Calculated properties

- m-ZrO₂ (010) slab in vacuum (P21/c, 6 cation layers), at +3% biaxial strain, bare: LDA on r2SCAN+rVV10 geometries (remark: not checked against measurements) specific surface energy (mean of both faces, relative to the equally strained crystal) 1.94 J/m², energy with respect to strain-free monoclinic bulk (P21/c) 656.6 meV per cation, E_bulk(parent crystal, same strain) − E_bulk(monoclinic P21/c, unstrained) 82.1 meV per cation, abs. face-to-face vacuum-level offset 0.00 eV
- substrate-free HfO₂ film 5 cation layers thick, cut parallel to the (010) plane of the non-polar Pbcn crystal, indexed on a 4.9 × 5.7 × 5.2 Å cell, bare: r2SCAN+rVV10 (remark: not checked against measurements) specific surface energy (mean of both faces) 1.74 J/m², energy difference E − E_m (m: bulk monoclinic P21/c phase) 675.6 meV per cation, energy of the uncleaved crystal above the bulk monoclinic phase (space group P21/c) 120.4 meV per cation, abs. face-to-face vacuum-level offset 0.01 eV
- unsupported 6-cation-layer Hf₀.₅Zr₀.₅O₂ (001) slab cleaved from the tetragonal P42/nmc phase, indexed on a 3.6 × 3.6 × 5.2 Å cell, Hf and Zr in alternate planes, with 2 HCl taken up on each face per 26 Å² cell: r2SCAN+rVV10 (remark: not checked against measurements) specific surface energy (mean of both faces, relative to the crystal and free HCl at 0 K) -0.18 J/m², energy with respect to the bulk monoclinic (P21/c) phase and isolated HCl at 0 K 46.8 meV per cation, energy of the uncleaved crystal above the bulk monoclinic phase (space group P21/c) 94.5 meV per cation, integral adsorption energy per HCl, starting from the uncovered film (negative for exothermic uptake) -1.505 eV